Computed values

formula & space group & system & method & remark & substitution energy [eV] \\
\hline
intermetallic Pt₇Ag₅ & P2/m, monoclinic & Zn replacing Ag (Zn_Ag) (next to 5 Ag and 7 Pt), 1 out of 10 & MACE-MPA-0 (machine-learned potential) & - & -1.00 \\
Bi2 O2 Te1 & I4/mmm, tetragonal & Pb replacing Bi (Pb_Bi), 1 out of 10 & HSE06 & doubtful: it includes the strain energy of another functional's geometry & 0.01 \\
TiGaF6 & R-3 & Co substituting for Ti, 1 in 4 & r²SCAN & doubtful: the run may have ended in a false, metastable or unconverged electronic or spin state & 3.58 \\
PdNb₂S₆ (palladium niobium sulfide) & C2/m, monoclinic & P replacing S (P_S) (site 1 of 3), 1 out of 18 & mBEEF & doubtful: it includes the strain energy of another functional's geometry & 1.71 \\
Pd12AgSn3 & P4/mmm & Pb substituting for Sn (site 1 of 2), 1 in 6 & HSE06 & - & 0.79 \\
Mo1 Se2 Te2 W1 & P-3m1, trigonal & vanadium replacing W, 1 out of 6 & rVV10 & - & -0.51 \\
AgFeZr₂F₁₁ (silver iron zirconium fluoride) & C2/m, monoclinic & Sc replacing Zr (Sc_Zr), 1 out of 4 & mBEEF & doubtful: it includes the strain energy of another functional's geometry & 0.22 \\
SeO2 & Pmc21 & Bi substituting for Se (site 2 of 2), 1 in 8 & PBEsol+D3 & doubtful: it includes the strain energy of another functional's geometry & -0.27 \\
CaSiO₃-walstromite & - & Bi replacing Ca (Bi_Ca) (site 1 of 3), 1 out of 6 & AM05 & doubtful: it includes the strain energy of another functional's geometry & 6.37 \\
NbMnRh6 & P4/mmm & W substituting for Nb, 1 in 4 & GGA-PBEsol & - & 0.78 \\
CdHg₅Te₆ (cadmium mercury telluride) & P1, triclinic & Zn replacing Hg (Zn_Hg) (site 3 of 5), 1 out of 10 & GGA-PBEsol & - & -0.42 \\
Y₅Si₃ (yttrium silicide) & Fmmm, orthorhombic & Ga replacing Si (Ga_Si) (10-fold site), 1 out of 12 & r²SCAN & - & 0.12 \\
intermetallic Ag₆Zn₆Sn & C2/m, monoclinic & Cu replacing Ag (Cu_Ag) (site 3 of 3), 1 out of 12 & LDA & doubtful: it includes the strain energy of another functional's geometry & 0.31 \\
intermetallic Pt₂In₃ & P-3m1, trigonal & Zr replacing In (Zr_In) (6-fold site), 1 out of 18 & LDA & doubtful: it includes the strain energy of another functional's geometry & -0.83 \\
C1 Ge1 Si2 & Pmm2, orthorhombic & Sn replacing Si (Sn_Si) (site 6 of 6), 1 out of 24 & GGA-PBEsol & - & 1.19 \\
O4 P1 Tl3 & P6₃, hexagonal & Ge replacing P (Ge_P), 1 out of 4 & HSE06 & doubtful: it includes the strain energy of another functional's geometry & 5.37 \\
L12 TaCo₃ & Pm-3m, cubic & Al replacing Ta (Al_Ta), 1 out of 8 & rVV10 & - & 0.48 \\
Mg3 S4 Te2 Zn3 & P3m1, trigonal & Br replacing S (Br_S) (site 2 of 4), 1 out of 12 & SOGGA & doubtful & 0.97 \\
ZrS3 & P21/m & Te substituting for Zr, 1 in 8 & r²SCAN+D3(BJ) & - & 6.63 \\
intermetallic Nb₅W₄ & I4/mmm, tetragonal & Hf replacing Nb (Hf_Nb) (8-fold site), 1 out of 15 & r²SCAN+SOC & - & 0.35 \\
GaAlO₃ (gallium aluminum oxide) & Cm, monoclinic & N replacing O (N_O) (site 1 of 9), 1 out of 27 & HSE06 & doubtful: it includes the strain energy of another functional's geometry & 4.79 \\
intermetallic CaMgCu & Pbcm, orthorhombic & In replacing Mg (In_Mg), 1 out of 8 & r²SCAN+D3(BJ) & - & -0.78 \\
Ga₅AlSb₆ (gallium aluminum antimonide) & Pmm2, orthorhombic & Sn replacing Ga (Sn_Ga) (site 2 of 3), 1 out of 10 & LDA & doubtful & 0.82 \\
sodalite-type Ca₄Al₆O₁₃ & - & Sb replacing Ca (Sb_Ca), 1 out of 8 & PET-OMat-S (machine-learned potential) & - & 5.81 \\
thoreaulite (Ta₂SnO₆) & - & Fe replacing Sn (Fe_Sn), 1 out of 4 & GGA-PBEsol & - & 1.87 \\
luzonite Cu₃AsS₄ & - & Te replacing Cu (Te_Cu) (site 1 of 2), 1 out of 12 & GGA-PBEsol & - & 2.06 \\
intermetallic Y₃PdAg₂ & P4/mmm, tetragonal & Au replacing Pd (Au_Pd), 1 out of 4 & HSE06 & doubtful: it includes the strain energy of another functional's geometry & 0.19 \\
intermetallic RuIrCo & I4mm, tetragonal & In replacing Ru (In_Ru), 1 out of 9 & GGA-PBEsol & - & 0.52 \\
high-pressure clinoenstatite (MgSiO₃) & - & Bi replacing Si (Bi_Si), 1 out of 8 & LDA & doubtful: it includes the strain energy of another functional's geometry & 7.85 \\
Ga4Se3S & Pmc21 & As substituting for Se (site 3 of 3), 1 in 12 & rev-vdW-DF2 & doubtful: it includes the strain energy of another functional's geometry & 1.56 \\
intermetallic LaIrSn & P31m, trigonal & Zn replacing Sn (Zn_Sn), 1 out of 9 & PET-OMAD-S (machine-learned potential) & - & 0.84 \\
intermetallic TaSn₂ & P3₂12, trigonal & Pb replacing Sn (Pb_Sn), 1 out of 18 & PET-OMat-S (machine-learned potential) & - & 0.86 \\